First-principles data

Crystal  Space group  Case  Functional  Remark  Result
the gas-phase reaction BH2(iPr) → BH3 + propene  -  -  ωB97M-V//PBE0-D3(BJ)  not checked against measurements  reaction enthalpy ΔHr at T = 298 K 126.4 kJ mol⁻¹; reaction Gibbs energy, ΔrG, at T = 298 K and p = 1 bar 83 kJ mol⁻¹; reaction Gibbs energy, ΔrG, at T = 500 K and p = 1 bar 54 kJ mol⁻¹; reaction Gibbs energy, ΔrG, at T = 700 K and p = 1 bar 25 kJ mol⁻¹
SrTiO3 perovskite with 1 Ca on Ti sites and 1 oxygen vacancy per 8 f.u.  -  lowest-energy configuration found, zero stress, space group P1, pseudocubic axes with a ≤ b ≤ c  PBEsol on r2SCAN+rVV10 geometries  this method missed its lab check  electronic dielectric constant along a 5.43; b-axis optical permittivity 5.46; ε∞ along c 5.42
AlHMe2 adsorbed on Si(100)-(2×1), with one H on each dimer atom  -  coverage 0.85 per nm², reacted: 1 of its H on 1 Si, its Al on 1 Si, inserted into a surface bond, and in the surface 1 Si-Si bond opened  rev-vdW-DF2//r2SCAN+rVV10  not checked against measurements; counts from the monomer, though the vapour can be largely dimers; other products may be lower  reactive adsorption energy from the gas (negative if exothermic) -0.77 eV
reaction BH2(g) → BH(g) + H(g)  -  -  B2GP-PLYP-D3(BJ)//ωB97X-D3(BJ)  not checked against measurements  bond strength (BDE, 0 K) 3.61 eV
Mo-for-W substitution in amorphous W36Si14N50  -  site average  RPBE on r2SCAN geometries  not checked against measurements; a learned potential made the glass  substitution energy relative to bulk Mo and bulk W -0.33 eV
bare (001)-oriented C54 TiSi2 compared to amorphous SiO2 having 4.1 OH sites per square nanometer  -  initial uptake of MoCl5 after the inhibitor pyridine (100 Pa; a layer with a one-molecule gap in each cell wherever it stays), gas-phase precursor at a pressure of 10 Pa  transition-state theory on r2SCAN+rVV10 (no better than guessing on published processes)  this method missed its lab check on sticking probabilities; first steps on ideal surfaces, not a film's selectivity; one patch of a glass that a learned potential made; the slab has a lower form; this approach missed its lab check on selectivity; uptake on SiO2 may be too low; uptake on TiSi2(001) is rough  log10 of the uptake rate on TiSi2(001) over that on SiO2 at 250 °C 1.0; log10 of the uptake rate on TiSi2(001) over that on SiO2 at 400 °C 1.8; log10 of the uptake rate on TiSi2(001) over that on SiO2 at 550 °C 2.2
amorphous HfO2 with 6.7 OH per 100 Å² of surface  -  reaction iPrOH → OiPr* + H* (by O-H scission; iPrOH = isopropanol), lateral cell area: 1.19 nm²  rev-vdW-DF2//r2SCAN+rVV10  r2SCAN+rVV10 missed its lab check on barriers; one patch of a glass that a learned potential made  transition-state energy relative to the adsorbed state 0.50 eV; ΔE‡ relative to the separated reactants -0.55 eV
silver  Fm-3m, #225  point defect Pd_Ag  PBEsol + defect scattering theory  -  dρ_0/dc (c → 0) 0.442 μΩ cm per at.%
ion-pair production in the gas phase (e + InCl2(OH2) → InCl(OH2)⁺ + Cl⁻ + e)  -  -  CCSD(T)//ωB97X-D3(BJ)  not checked against measurements  0 K thermochemical limit for the reaction 7.14 eV
bare, unpassivated amorphous InGaZnO4  -  F atom (bonded to Xe, and to In of the surface) of intact adsorbed XeF2, at a coverage of 0.86/nm²  HSE06 ΔSCF on r2SCAN+rVV10 geometries  not checked against measurements; one small patch, and a learned potential made the glass; at best metastable, as a reacted form is lower; less sure, as electrons probably drifted into a level that the hole pulls down  F 1s XPS chemical shift referenced to the F atom bonded to Xe in the free XeF2 molecule -0.02 eV
amorphous Ta2O5 with 4.7 OH per 100 Å² of surface  -  reaction O-H* + HfCp2Cl2 → O-Hf(C5H5)Cl2* + CpH (HfCp2Cl2 = dichlorobis(cyclopentadienyl)hafnium), lateral cell area: 1.27 nm²  r2SCAN+rVV10  not checked against measurements; one patch of a glass that a learned potential made; the slab has a lower form  E(adsorbed products) − E(separated reactants) -1.33 eV; ΔEr for non-interacting reactants going to non-interacting products -0.75 eV; desorption energy of the gaseous by-product 0.58 eV
an isolated pair of neutral Li and Zr atoms  -  lowest electronic state found, head-on collision, by centre-of-mass energy  scalar-relativistic ωB97M-V  not checked against measurements  apsis of the collision at 1 eV 1.875 Å; apsis of the collision at 3 eV 1.576 Å; apsis of the collision at 10 eV 1.258 Å; apsis of the collision at 30 eV 1.000 Å; apsis of the collision at 100 eV 0.719 Å; apsis of the collision at 300 eV 0.500 Å
F-doped silicon oxide (SiOF) with 7 at.% F (amorphous Si36F8O68 model)  -  one Cl2 molecule  rev-vdW-DF2 on r2SCAN+rVV10 geometries  not checked against measurements; the glass is a bond-switching model  ΔE_sol (free gas → lowest-energy site, negative if exothermic, median over 5 cells) -0.44 eV
Zn-doped Σ5 (310)[001] symmetric tilt grain boundary of bcc Mo  -  0.78 nm² per solute atom  r2SCAN meta-GGA  only its sign was checked against measurements  ΔW_sep per solute atom (Rice-Wang), solute at the most stable site of either fracture surface, negative for embrittlement -1.39 eV; change in ideal work of separation per area, solute in its most stable free-surface site on either side -0.28 J/m2
H2O on bare t-W2N(001) (β-Mo2N structure type)  -  adsorbed without dissociation, 0.68/nm²  RPBE  the surface is metastable, as it has a lower form  shortest O-W bond length between adsorbate and surface 2.33 Å
one Sn atom on free-standing monolayer 1H-MoS2 with a vacancy of one Mo and three of its S neighbours (cut from the upper face)  -  where it lands from above  r2SCAN+rVV10  -  Bader charge on the Sn atom 0.62 e; m_Hirshfeld(Sn) 0.22 μB; total magnetisation 2 μB; shortest Sn-Mo distance 2.91 Å
(2×1)-reconstructed Si0.25Ge0.75(001) surface terminated with hydrogen except at the reaction site  -  band of the antisymmetric Ge-H stretch of GeH3 bonded to Si (4 modes per cell) at the reacting site after the step Ge2H6(g) → GeH3* + GeH3* (at the two atoms of one dimer (bare Si and bare Si)), lateral cell size 2.5 nm²  r2SCAN+rVV10  the product may have lower forms  mean internuclear distance r of the bonds taking part in the stretch 1.530 Å; Cartesian interatomic force constant along the bond 15.6 eV/Å²
H2O on CH3-passivated amorphous SiO2 with 4.1 Si-bound CH3 groups per square nanometre  -  adsorbed without dissociation, 0.69/nm²  RPA+rSE@PBEsol//r2SCAN+rVV10  not checked against measurements; one small patch, and a learned potential made the glass  E_slab+ads − E_slab − E_ads,free -0.39 eV
Ga-doped tetragonal (P42/nmc) Hf0.5Zr0.5O2 with Ga on 12.5% of cation sites and compensating vacancies on 3.12% of O sites  -  film constrained in plane to the (001) net of the polar phase, biaxially strained by -2%, own lowest-energy orientation, alloy modeled by one Hf14Zr14Ga4O62 SQS  r2SCAN meta-GGA  the same calculation in r2SCAN+rVV10 missed its lab check; the tetragonal cell is distorted, and is tetragonal only on average  average clamped static dielectric constant 26.7; zero-frequency out-of-plane permittivity, strain-clamped, with in-plane fourfold axis 30.0; smallest principal static relative permittivity, strain-clamped 23.1; median principal value of the static relative permittivity tensor, constant strain 26.4; largest principal static εr at constant strain 30.5
amorphous Ga2O3  -  Ga atom (bonded to 4 O; 3.36 Å from the defect) at an O vacancy (charge 0; the missing O was bonded to 3 Ga; nearest metals Ga at 1.6 Å, Ga at 1.6 Å, Ga at 1.9 Å, Ga at 3.4 Å and Ga at 3.5 Å)  HSE06 on r2SCAN geometries  such values missed their lab check; a learned potential made the glass  ⁷¹Ga quadrupole coupling C_Q (eQV_zz/h) -8.9 MHz
the reaction MoO(NH3)Cl3* → MoO(NH3)Cl2* + Cl* on Mo/N-terminated β-Mo2N(001)  -  -  harmonic transition-state theory on rev-vdW-DF2  this method missed its lab check on barriers  log10(k1/s⁻¹), forward step, T = 200 °C 7.3; log10(k1/s⁻¹), forward step, T = 300 °C 8.3; log10(k1/s⁻¹), forward step, T = 400 °C 9.0; log10 of the reverse rate constant in s⁻¹ at 300 °C, per site at unit coverages 8.2
C_Zr defect 4.3 Å beneath the Si-terminated (021) surface of ZrSi2  -  axes c < a < b, C relaxes off the site  RPBE on rescaled rev-vdW-DF2 geometries  the same calculation in rev-vdW-DF2 missed its lab check on pure metals  substitutional incorporation energy (C supplied by gaseous CH4 minus 2 H2, displaced Zr going to crystalline Zr) 6.21 eV; E_seg (vs. equivalent site 4.6 Å deep, negative when this site is preferred) -0.43 eV
Mo(C6H6)2 on the (100)-(2×1) face of diamond with one H per dimer atom  -  adsorbed without dissociation, 0.99/nm²  ωB97M-V//r2SCAN+rVV10  not checked against measurements  E_slab+ads − E_slab − E_ads,free -0.63 eV
gas-phase reaction SiCl3(NEt2) → SiHCl3 + EtN=CHMe  -  -  transition-state theory on CCSD(T)//PBE0-D3(BJ)  not checked against measurements  log10 of the high-pressure-limit unimolecular rate constant k∞ in s⁻¹ at 200 °C -19.4; log10 of the high-pressure-limit unimolecular rate constant k∞ in s⁻¹ at 300 °C -13.7; log10 of the high-pressure-limit unimolecular rate constant k∞ in s⁻¹ at 400 °C -9.7
Si4O5N2 (amorphous)  -  reaction Si-N + NH3 → Si-NH2 + H-N of one molecule with one Si-N bond, lowest among the bonds of this kind examined  rev-vdW-DF2 on r2SCAN+rVV10 geometries  the same calculation in r2SCAN+rVV10 missed its lab check on reaction energies; a learned potential made the glass  ΔEr with respect to the isolated gas molecule and the empty glass host (exothermic if < 0) -1.43 eV
Mn at the Σ7 (21-30)[0001] STGB in hcp Ru  -  occupying Ru lattice sites, 3.28 solutes per nm²  DFT-LDA  -  Mn impurity moment 3.30 μB
CH4 adsorbate on the clean (110) surface of tantalum  -  adsorbed without dissociation, 0.81/nm²  r2SCAN+rVV10  -  shortest non-bonded adsorbate H to surface Ta distance 3.32 Å; largest change in carbon-hydrogen bond length on adsorption 0.003 Å
rhodium  Fm-3m, #225  suspended (110)-oriented film, 2.29 nm in thickness,, 17-layer slab at 300 K, current in the [001] direction  PBEsol + non-self-consistent spin-orbit coupling on rescaled r2SCAN geometries  not checked against measurements; functionals differ widely on its moments  conductance per unit width in the ballistic limit (Fermi energy shifted by -0.2 eV) 35.9 G₀/nm; conductance per unit width in the ballistic limit (Fermi energy shifted by -0.1 eV) 37.7 G₀/nm; conductance per unit width in the ballistic limit (Fermi energy shifted by +0.1 eV) 41.4 G₀/nm; conductance per unit width in the ballistic limit (Fermi energy shifted by +0.2 eV) 43.5 G₀/nm
gas-phase reaction SeEt2 + HF → SeEtF + C2H6  -  -  PBE0-D3(BJ)  not checked against measurements; the barrier from the reactants' complex may be much higher  one-step activation enthalpy at 298 K relative to the separated reactants 283.7 kJ mol⁻¹; activation entropy at 298 K and 1 bar for a single step, relative to separated reactants -129 J/(mol K)
otherwise H-covered Si(001)-2×1, with its top two layers of Ge  -  reaction Cl* + H* → HCl(g) (recombinative desorption) at neighbouring atoms of two dimers in one row (Ge-Cl and Ge-H), 2.36 nm² cell  transition-state theory on rev-vdW-DF2//r2SCAN+rVV10  r2SCAN+rVV10 missed its lab check on barriers; the products lie above the transition state; the saddle may be that of another motion  decadic logarithm of the kinetic constant for passing over the barrier, k in s⁻¹, at 400 °C 1.8; decadic logarithm of the kinetic constant for passing over the barrier, k in s⁻¹, at 600 °C 4.7; decadic logarithm of the kinetic constant for passing over the barrier, k in s⁻¹, at 800 °C 6.6; decadic logarithm of the kinetic constant for passing over the barrier, k in s⁻¹, at 1000 °C 7.9
interstitial H at the (110) twin boundary in MnP-type NiSi  -  one solute atom per 0.68 nm²  DFT (PBEsol)  not checked against measurements  ΔE_seg for the preferred segregation site, vs an interstitial site in bulk NiSi (<0 = bound) -0.05 eV
gas-phase reaction Rh(MeCp)(cod) → Rh(cod) + MeCp  -  cod: 1,5-cyclooctadiene  a collision-limit estimate on CCSD(T)//PBE0-D3(BJ)  not checked against measurements  upper limit of log10 k∞ (k∞ in s⁻¹) at 200 °C -24.5; upper limit of log10 k∞ (k∞ in s⁻¹) at 300 °C -16.6; upper limit of log10 k∞ (k∞ in s⁻¹) at 400 °C -11.0